Computed values

Crystal & Symmetry & System & Method & Remark & Energy of formation [eV/atom] \\
\hline
ScGa2AlO6 & R3 & - & r2SCAN+rVV10 & doubtful: it includes the strain energy of another functional's geometry & -2.9 \\
Zr2V3Zn & R-3m & - & PET-OMat-S (machine-learned potential) & - & 0.0 \\
Mg4ZnCdO6 & C2/m & - & DFT-PBE & doubtful: it includes the strain energy of another functional's geometry & -2.1 \\
Cs2Na2PBr & P4mm & - & DFT-PBE & - & -0.8 \\
MgZnSSe & P3m1 & - & DFT (LDA) & - & -1.0 \\
BiSbSeTe2 & C2/m & - & r2SCAN+rVV10 & doubtful: it includes the strain energy of another functional's geometry & -0.3 \\
In4As3N & P-43m & - & DFT-PBE & - & 0.0 \\
TiSiO4 & P21 & - & rSCAN & doubtful: it includes the strain energy of another functional's geometry & -3.1 \\
Na6SiTe & P-6m2 & - & PET-OMat-S (machine-learned potential) & - & -0.3 \\
YRe2SiC & Cmcm & - & RPBE & - & -0.5 \\
wolframite-type ScNbO4 & P2/c & - & DFT-PBEsol & - & -3.2 \\
Ru4GeSi3 & R3 & - & MACE-MPA-0 (machine-learned potential) & - & -0.6 \\
HfSSe & P3m1 & 2D form, 1 layer & DFT (r2SCAN) & doubtful: it includes the strain energy of another functional's geometry & -1.7 \\
Ta2NbWO8 & Pmmm & - & DFT-PBE & doubtful: it includes the strain energy of another functional's geometry & -2.4 \\
β-Lu2Si2O7 & - & - & DFT-PBE & - & -3.3 \\
Ga5N4As & Cm & - & PET-MAD-S 1.6 (machine-learned potential) & - & -0.4 \\